Calculated properties

amorphous SiO2 surface with an OH density of 4.1 nm⁻², MoO2Cl2 adsorbed on a full inhibitor layer of pivalic acid (bound by tBuCOOH + OH* → C5H9O2* + H2O; 2.8 per nm²), supercell area 1.45 nm², p_gas = 10 Pa by transition-state theory on r2SCAN+rVV10 (remark: not checked against measurements; one patch of a glass that a learned potential made; the slab has a lower form; with estimated vibrations) → log10 of the equilibrium fractional coverage by the intact molecule, ignoring reactions (400 °C) -8.8
bare W(110), bis(tert-butylimido)bis(dimethylamido)molybdenum adsorbed on a full inhibitor layer of acetylacetone (enol) (bound by Hacac → C5H7O2* + ½ H2; 2.7 per nm²), less one molecule per cell,, 1.48 nm² cell, gas at 10 Pa by transition-state theory on rev-vdW-DF2//r2SCAN+rVV10 (remark: not checked against measurements; the inhibitors move aside, over an unknown barrier; with estimated vibrations) → log10 of the equilibrium fractional coverage by the intact molecule, ignoring reactions (250 °C) -16.8
amorphous HfO2 surface with an OH density of 6.7 nm⁻², tetrakis(dimethylamido)hafnium adsorbed on a full inhibitor layer of 1,2,4-triazole (bound by triazole + OH* → C2H2N3* + H2O; 4.2 per nm²), supercell area 1.19 nm², p_gas = 10 Pa by transition-state theory on HSE06-D3(BJ)//r2SCAN+rVV10 (remark: not checked against measurements; one patch of a glass that a learned potential made; with estimated vibrations) → log10 of the equilibrium fractional coverage by the intact molecule, ignoring reactions (250 °C) -5.7
β-Si3N4(0001) surface with OH and NH densities of 6.0 and 6.0 nm⁻², respectively, tetrakis(dimethylamido)hafnium adsorbed on a full inhibitor layer of (dimethylamino)trimethylsilane (bound by SiMe3(NMe2) + H* → SiC3H9* + C2H7N; 2.0 per nm²), less one molecule per cell,, supercell area 1.50 nm², p_gas = 10 Pa by transition-state theory on rev-vdW-DF2//r2SCAN+rVV10 (remark: not checked against measurements; the slab has a lower form; with estimated vibrations) → log10 of the equilibrium fractional coverage by the intact molecule, ignoring reactions (250 °C) -5.7
amorphous Al2O3 surface with an OH density of 7.2 nm⁻², trimethylaluminium adsorbed on a full inhibitor layer of (dimethylamino)trimethylsilane (bound by SiMe3(NMe2) + H* → SiC3H9* + C2H7N; 2.7 per nm²), less one molecule per cell,, supercell area 1.11 nm², p_gas = 10 Pa by transition-state theory on ωB97M-V//r2SCAN+rVV10 (remark: not checked against measurements; one patch of a glass that a learned potential made; the slab has a lower form; with estimated vibrations) → log10 of the equilibrium fractional coverage by the intact molecule, ignoring reactions (250 °C) 0.0
clean (0001) facet of Ru, HfCl4 adsorbed on a full inhibitor layer of butylamine (bound by BuNH2 → C4H10N* + ½ H2; 2.5 per nm²), supercell area 1.57 nm², p_gas = 10 Pa by transition-state theory on rev-vdW-DF2//r2SCAN+rVV10 (remark: not checked against measurements; with estimated vibrations) → log10 of the equilibrium fractional coverage by the intact molecule, ignoring reactions (250 °C) -6.2
bare Cu(111), HfCl4 adsorbed on a full inhibitor layer of HCOOH (bound by HCOOH → CHO2* + ½ H2; 6.7 per nm²), 1.48 nm² cell, gas at 10 Pa by transition-state theory on r2SCAN+rVV10 (remark: not checked against measurements; the inhibitors move aside, over an unknown barrier; with estimated vibrations) → log10 of the equilibrium fractional coverage by the intact molecule, ignoring reactions (250 °C) 0.0
clean (110) facet of Mo, bis(cyclopentadienyl)dihydridomolybdenum adsorbed on a full inhibitor layer of butanethiol (bound by BuSH → C4H9S* + ½ H2; 5.9 per nm²), less one molecule per cell,, supercell area 1.54 nm², p_gas = 10 Pa by transition-state theory on r2SCAN+rVV10 (remark: not checked against measurements; with estimated vibrations) → log10 of the equilibrium fractional coverage by the intact molecule, ignoring reactions (250 °C) -9.2